First-principles data

[DD-r²SCAN] monoclinic HfO2, W(i), total spin moment of 0 μB in the +4 charge state and 1 μB in the +3 charge state (remark: the spin is unsure; a lower electronic state was found; an unsure charge correction; such barriers missed their lab check, and real ones can be far lower): classical thermal barrier for electron capture from the 1D configuration-coordinate model, starting charge state +4 = 2.36 eV, Eb (Marcus), electron capture, q = +4 = 1.95 eV